formula, space group, case, method, remark, result
Ag (silver), -, "(110) biaxial strain, ε = -0.75%", DFT-HSE06, -, electronic density of states near the Fermi level (within about 0.2 eV) 0.237 states/eV per atom; average Fermi velocity 16.10 10⁵ m/s; energy relative to the unstrained structure 0.031 meV atom⁻¹; average of the two in-plane principal stresses (tension taken as positive) -0.276 GPa
Cu3WTi4, "P4/mmm, no. 123", -, MS1, doubtful: it includes the strain energy of another functional's geometry, formation energy per atom -0.11 eV atom⁻¹
ordered CdS0.5Te0.5, "Pmc2_1, no. 26", -, PET-OMat-S (machine-learned potential), -, volume 30.9 Å³ per atom
MnCoY2O6, "R-3, no. 148", -, DFT-r2SCAN, "doubtful: the run may have ended in a false, metastable or unconverged electronic or spin state", electronic density of states near the Fermi level (within about 0.2 eV) 1.195 states/eV per atom; largest local spin magnetic moment μ_spin 0.001 μ_B
Re7Nb2, "P-3m1, no. 164", -, DFT-PBEsol, -, electronic density of states near the Fermi level (within about 0.2 eV) 0.842 states/eV per atom
MoZr4HfSi4, "P4/m, no. 83", -, MACE-MPA-0 (machine-learned potential), -, B_0 145 GPa
WIn3Sc3O12, "R3, no. 146", -, CHGNet 0.3.0+D3(BJ) (machine-learned potential), -, volume 12.0 Å³ per atom
Al4Ga2As3N3, "P3m1, no. 156", -, PET-OMat-S (machine-learned potential), -, volume 16.4 Å³ per atom
ZnPb5STe5, "P3m1, no. 156", -, r²SCAN+SOC, -, conduction-band effective mass 0.49 m₀
CrZrHf2N4, "Pmmm, no. 47", -, LDA (VWN), -, net spin moment 0.30 μ_B/atom
Cu2Ba2Te2Se, "C2/m, no. 12", -, DFT-PBEsol, -, computed lowest direct bandgap 1.127 eV
SnMn8, "I4/mmm, no. 139", [001] axis strained uniaxially by +1%, DFT-r2SCAN, -, average lateral strain -0.373 %